formula, case, theory, remark, result
amorphous SiO2 with 4.1 OH per nm², "reaction Mo(CO)6 → Mo(CO)5* + CO at a full inhibitor layer of butyltrihydroxysilane (bound by Si(nBu)(OH)3 + H* → SiC4H11O2* + H2O; 2.8 per nm²), less one molecule per cell,, 1.45 nm² cell", r2SCAN+rVV10, an unconfirmed saddle; one patch of a glass that a learned potential made; the slab has a lower form, "Bader atomic charge of the O atom taking part in the reaction, at the transition state -1.51 e; Bader atomic charge of the Mo atom taking part in the reaction, at the transition state 1.46 e; Bader atomic charge of the C atom taking part in the reaction, at the transition state 1.15 e"
hydroxylated monoclinic ZrO2 (-111) surface with a bridging OH density of 4.5 nm⁻², "reaction O-[C3H9Si]* + MoO2Cl2 → O-MoO2Cl* + [C3H9Si]Cl at a full inhibitor layer of (dimethylamino)trimethylsilane (bound by SiMe3(NMe2) + H* → SiC3H9* + C2H7N; 3.0 per nm²), less one molecule per cell,, surface cell area 1.33 nm²", r2SCAN+rVV10, -, "Bader atomic charge of the O atom taking part in the reaction, at the transition state -1.17 e; Bader atomic charge of the Si atom taking part in the reaction, at the transition state 2.88 e; Bader atomic charge of the Mo atom taking part in the reaction, at the transition state 2.66 e; Bader atomic charge of the Cl atom taking part in the reaction, at the transition state -0.74 e"
amorphous Al2O3 film surface with an areal OH density of 7.2/nm², "reaction O-[C3H9Si]* + MoO2Cl2 → O-MoO2Cl* + [C3H9Si]Cl at a full inhibitor layer of (diethylamino)trimethylsilane (bound by SiMe3(NEt2) + H* → SiC3H9* + C4H11N; 2.7 per nm²), less one molecule per cell,, surface cell area 1.11 nm²", r2SCAN+rVV10, one patch of a glass that a learned potential made; the slab has a lower form, "Bader atomic charge of the O atom taking part in the reaction, at the transition state -1.38 e; Bader atomic charge of the Si atom taking part in the reaction, at the transition state 2.92 e; Bader atomic charge of the Mo atom taking part in the reaction, at the transition state 2.60 e; Bader atomic charge of the Cl atom taking part in the reaction, at the transition state -0.66 e"
amorphous HfO2 with 6.7 OH per nm², "reaction O-H* + Hf(MeCp)2Me(OMe) → O-Hf(MeCp)2(OMe)* + CH4 (Hf(MeCp)2Me(OMe) = methoxo(methyl)bis(methylcyclopentadienyl)hafnium) at a full inhibitor layer of (dimethylamino)trimethylsilane (bound by SiMe3(NMe2) + H* → SiC3H9* + C2H7N; 2.5 per nm²), 1.19 nm² cell", r2SCAN+rVV10, a spectator ligand has slipped on or left its metal; one patch of a glass that a learned potential made, "Bader atomic charge of the O atom taking part in the reaction, at the transition state -1.29 e; Bader atomic charge of the H atom taking part in the reaction, at the transition state 0.48 e; Bader atomic charge of the Hf atom taking part in the reaction, at the transition state 2.41 e; Bader atomic charge of the C atom taking part in the reaction, at the transition state -0.46 e"